formula, case, method, remark, Zn 1s XPS binding energy shift (initial-state approximation) referenced to the mean of all Zn sites in the defect-free film [eV], change in the atom's initial-state Zn 1s binding energy on introducing the defect [eV]
a-Ga-Zn-O (cation ratio Ga:Zn = 1:2), "Zn atom (bonded to 4 O; 3.61 Å from the defect) at interstitial H (charge -1; as a hydroxyl; nearest metals Ga at 2.3 Å, Ga at 2.5 Å, Ga at 2.5 Å, Zn at 3.0 Å and Zn at 3.5 Å)", r²SCAN, "not checked against measurements; a learned potential made the glass; metals trap two of the electrons, and in HSE06 such forms are almost never as stable as charge +1; without the cell's charged background, about 0.2 eV higher per unit of positive charge; with the core hole its sign may differ", -0.19, 0.10
amorphous InGaZnO4, "Zn atom (bonded to 3 O; to 4 O without the defect; 2.16 Å from the defect) at an O vacancy with one H 4.0 Å away (charge -1; as H on metal; the missing O was bonded to 1 In, 1 Ga and 1 Zn; the metals nearest to the vacant site are Ga at 1.4 Å, In at 1.7 Å, Zn at 2.2 Å, Zn at 3.3 Å and In at 3.5 Å)", r²SCAN, "not checked against measurements; a learned potential made the glass; metals trap two of the electrons, and in HSE06 such forms are almost never as stable as charge +1; without the cell's charged background, about 0.2 eV higher per unit of positive charge; with the core hole its sign may differ", 0.74, 0.78
a-Ga-Zn-O (cation ratio Ga:Zn = 1:5), "Zn atom (bonded to 4 O; 2.52 Å from the defect) at interstitial H (charge +1; as a hydroxyl; nearest metals Zn at 2.5 Å, Zn at 2.5 Å, Zn at 2.6 Å, Zn at 2.8 Å and Zn at 2.9 Å)", r²SCAN, "not checked against measurements; a learned potential made the glass; includes a lasting rearrangement of the glass; without the cell's charged background, about 0.2 eV higher per unit of positive charge; with the core hole its sign may differ", 0.27, 0.14
non-crystalline In–Ga–Zn oxide with [In]:[Ga]:[Zn] = 1:1:2, "Zn atom (bonded to 4 O; 3.86 Å from the defect) at an O vacancy (charge +2; the missing O was bonded to 1 Ga and 3 Zn; nearest metals Zn at 2.1 Å, Zn at 2.3 Å, Ga at 2.9 Å, Zn at 2.9 Å and Zn at 3.4 Å)", r²SCAN, "not checked against measurements; a learned potential made the glass; without the cell's charged background, about 0.2 eV higher per unit of positive charge; with the core hole its sign may differ", 0.35, -0.16